{"formula": "tetragonal AgAlHfSe4", "sg": "P4122", "case": "(001) surface", "xc": "r²SCAN", "surface energy [J/m²]": 0.43}